Crystal	Symmetry	Case	Method	Result
Sr8Al7	P213	(110) surface, ending in Sr over Sr (out of SrAl), Sr, Al (out of SrAl) and 2 Al	r2SCAN	perpendicular relaxation of the outermost strontium atoms away from the slab's central plane -0.18 Å
(001)-oriented CaLaSb$_{4}$ surface	Cmmm	terminated by a half layer of Ca, with 2 Sb beneath	r2SCAN+rVV10	perpendicular relaxation of the outermost calcium atoms away from the slab's central plane -0.69 Å
ZrGe2	Cmcm	(021) surface, ending in Ge over Ge and Zr	r2SCAN	perpendicular relaxation of the outermost germanium atoms away from the slab's central plane -0.06 Å
(0001)-oriented YAl$_{2}$Ge$_{2}$ surface	P$\bar{3}$m1	Al-terminated, with Ge beneath	r2SCAN	perpendicular relaxation of the outermost aluminum atoms away from the slab's central plane -0.11 Å
(001)-oriented AgAuF$_{4}$ surface	I4/mcm	terminated by a half layer of Ag, with 2 F beneath	r2SCAN	perpendicular relaxation of the outermost silver atoms away from the slab's central plane -0.49 Å
NbSn2	Fddd	(010) surface, ending in half a plane of Nb2Sn2 over Sn	r2SCAN	perpendicular relaxation of the outermost niobium atoms away from the slab's central plane -0.14 Å; perpendicular relaxation of the outermost tin atoms away from the slab's central plane 0.13 Å
(11$\bar{2}$4)-oriented Na$_{2}$GeTeO$_{6}$ surface	P$\bar{3}$1c	NaO-terminated, with GeTeO$_{4}$ beneath	r2SCAN	perpendicular relaxation of the outermost sodium atoms away from the slab's central plane 0.27 Å; perpendicular relaxation of the outermost oxygen atoms away from the slab's central plane 0.27 Å
(10$\bar{1}$0)-oriented NdAuSb surface	P6$_{3}$/mmc	terminated by 0.5 Nd (out of 2 Nd), with Au (out of AuSb), Sb (out of AuSb), 1.5 Nd (out of 2 Nd) and AuSb beneath	r2SCAN	perpendicular relaxation of the outermost neodymium atoms away from the slab's central plane -0.44 Å
MnTiO4	P21/c	(11-1) surface, ending in O over MnTiO2	r2SCAN+U	perpendicular relaxation of the outermost oxygen atoms away from the slab's central plane -0.01 Å
Na2ZrGe2O7	P-1	(1-10) surface, ending in O over O and Na	r2SCAN	perpendicular relaxation of the outermost oxygen atoms away from the slab's central plane -0.71 Å
(001)-oriented C$_{32}$H$_{24}$N$_{2}$O$_{8}$Rh$_{2}$ surface	C2/m	H-terminated, with C, 2 H, 2 C, 2 C, 2 H, C, H, C, C, 2 H and C$_{2}$O$_{2}$ beneath	r2SCAN+rVV10	perpendicular relaxation of the outermost hydrogen atoms away from the slab's central plane 0.29 Å
Y2Cu(SO4)2(TeO3)2	P-1	(001) surface, ending in Y over O	r2SCAN	perpendicular relaxation of the outermost yttrium atoms away from the slab's central plane -0.49 Å
(111)-oriented K$_{2}$NaMnO$_{4}$ surface	Fddd	O-terminated, with K and MnO beneath	r2SCAN+U	perpendicular relaxation of the outermost oxygen atoms away from the slab's central plane -0.19 Å
(11$\bar{2}$0)-oriented MgSe surface	R3m	MgSe-terminated, with MgSe beneath	r2SCAN+rVV10	perpendicular relaxation of the outermost magnesium atoms away from the slab's central plane -0.40 Å; perpendicular relaxation of the outermost selenium atoms away from the slab's central plane 0.15 Å
(10$\bar{1}$1)-oriented Fe$_{3}$Ge$_{2}$ surface	R$\bar{3}$m	FeGe-terminated, with Ge beneath	r2SCAN	perpendicular relaxation of the outermost iron atoms away from the slab's central plane -0.06 Å; perpendicular relaxation of the outermost germanium atoms away from the slab's central plane 0.14 Å
(10$\bar{1}$0)-oriented ZnS surface	P6$_{3}$mc	Zn$_{7}$S$_{7}$-terminated, with Zn$_{6}$S$_{6}$ beneath	r2SCAN	perpendicular relaxation of the outermost sulfur atoms away from the slab's central plane 0.23 Å
(001)-oriented Ru$_{2}$Al$_{3}$ surface	I4/mmm	Al-terminated, with Ru beneath	r2SCAN	perpendicular relaxation of the outermost aluminum atoms away from the slab's central plane -0.07 Å
(110)-oriented CaPd$_{4}$Ag surface	F$\bar{4}$3m	terminated by a half layer of Pd, with CaPd$_{2}$Ag beneath	r2SCAN	perpendicular relaxation of the outermost palladium atoms away from the slab's central plane -0.17 Å
(10$\bar{1}$4)-oriented NASICON-type AgTi$_{2}$(PO$_{4}$)$_{3}$ surface	-	O-terminated, with TiO beneath	r2SCAN	perpendicular relaxation of the outermost oxygen atoms away from the slab's central plane 0.06 Å
Al2Ge2O7	P21/c	(010) surface, ending in 2 O over Al	r2SCAN	perpendicular relaxation of the outermost oxygen atoms away from the slab's central plane -0.03 Å
zinc-blende InAs	F-43m	(100) surface, ending in half a plane of In over As	r2SCAN+rVV10	perpendicular relaxation of the outermost indium atoms away from the slab's central plane -1.21 Å
(010)-oriented Sc$_{2}$NiSi$_{2}$ surface	C2/m	Sc$_{2}$NiSi$_{2}$-terminated, with Sc$_{2}$NiSi$_{2}$ beneath	r2SCAN	perpendicular relaxation of the outermost scandium atoms away from the slab's central plane -0.07 Å; perpendicular relaxation of the outermost nickel atoms away from the slab's central plane -0.18 Å
(100)-oriented KNaPrNbO$_{5}$ surface	P4/nmm	terminated by 2 O, with KNaPrNbO beneath	r2SCAN	perpendicular relaxation of the outermost oxygen atoms away from the slab's central plane -0.09 Å
(010)-oriented Er(SeO$_{3}$)Cl surface	Pnma	O-terminated, with ErSeOCl beneath	r2SCAN	perpendicular relaxation of the outermost oxygen atoms away from the slab's central plane 0.03 Å